Computed values

V_O defect in amorphous InGaZnO₄ (168-atom sample no. 7) was studied in r2SCAN + transition-state theory (remark: a learned potential made the glass; not checked against measurements; corrected for the glass's own relaxation), where its log D (base 10, D in cm²/s) at 100 °C with E_F pinned at the CBM and trapping in the 0 charge state equals -18.4, its log D (base 10, D in cm²/s) at 200 °C with E_F pinned at the CBM and trapping in the 0 charge state equals -14.7, its log D (base 10, D in cm²/s) at 300 °C with E_F pinned at the CBM and trapping in the 0 charge state equals -12.2 and its log D (base 10, D in cm²/s) at 400 °C with E_F pinned at the CBM and trapping in the 0 charge state equals -10.6.